Formula & Space group & Case & Method & Remark & Result & experiment \\
\hline
TiNbW2Co8 & P3m1 & +0.75% biaxial strain in the (11-20) plane & PBEsol & - & near-Fermi-level density of states (DOS, window half-width ≈ 0.4 eV) 1.490 states/eV per atom; spin polarization near EF -3.03 %; largest on-site spin moment 0.402 μ_B; E_strained − E_unstrained 1.905 meV per atom; half-trace of the in-plane stress tensor (compression negative) 3.674 GPa & - \\
Ta3Ti5Si8 & Pmm2 & - & PBEsol & - & near-Fermi-level density of states (DOS, window half-width ≈ 0.4 eV) 0.598 states/eV per atom & - \\
MnFeGa4O8 & F-43m & -1.2% axial strain in the [110] direction & PBEsol & not the ground state; doubtful & near-Fermi-level density of states (DOS, window half-width ≈ 0.4 eV) 0.207 states/eV per atom; spin polarization near EF -95.53 % & - \\
bcc elemental barium & - & - & PBEsol+D3(BJ) & - & near-Fermi-level density of states (DOS, window half-width ≈ 0.4 eV) 1.369 states/eV per atom; Voigt–Reuss–Hill shear modulus 7.12 GPa; Hill-averaged Young's modulus 17.15 GPa; elastic stiffness constant C11 13.63 GPa; elastic stiffness constant C12 7.67 GPa; elastic stiffness constant C44 12.60 GPa & shear modulus 4.9 GPa (bcc), Young's modulus 12.4 GPa (bcc), C11 12.6 GPa (single crystal), C12 8 GPa (single crystal), C44 10 GPa (bcc) \\
In4Al2Sb2PN3 & Pm & - & PBEsol & doubtful & near-Fermi-level density of states (DOS, window half-width ≈ 0.4 eV) 0.148 states/eV per atom & - \\
LaYV2O6 & Pmn21 & - & PBE & - & near-Fermi-level density of states (DOS, window half-width ≈ 0.4 eV) 0.474 states/eV per atom; spin polarization near EF 99.49 %; largest on-site spin moment 2.035 μ_B & - \\
TiTa2Al9 & Fmmm & +1.5% biaxial strain in the (001) plane & r²SCAN & - & near-Fermi-level density of states (DOS, window half-width ≈ 0.4 eV) 0.251 states/eV per atom; E_strained − E_unstrained 7.316 meV per atom; half-trace of the in-plane stress tensor (compression negative) 4.851 GPa & - \\
Sc2TaNbN4 & P3m1 & at 10 GPa & LDA & - & near-Fermi-level density of states (DOS, window half-width ≈ 0.4 eV) 0.119 states/eV per atom & - \\
HfTi5N6 & C2/m & (010) in-plane biaxial strain of -0.8% & LDA & - & near-Fermi-level density of states (DOS, window half-width ≈ 0.4 eV) 0.390 states/eV per atom; E_strained − E_unstrained 2.553 meV per atom; half-trace of the in-plane stress tensor (compression negative) -5.275 GPa & - \\
InCuO & Aem2 & -1.5% uniaxial strain along [100] & r²SCAN & - & near-Fermi-level density of states (DOS, window half-width ≈ 0.4 eV) 0.159 states/eV per atom & - \\
Ta3Al3C5 & P63/mmc & - & BLYP & - & near-Fermi-level density of states (DOS, window half-width ≈ 0.4 eV) 0.261 states/eV per atom & - \\
Th5Sn3 & P63/mcm & - & AM05 & doubtful: the average over energy may be far from the value at the Fermi level itself, and can even change the other way & near-Fermi-level density of states (DOS, window half-width ≈ 0.4 eV) 0.921 states/eV per atom & - \\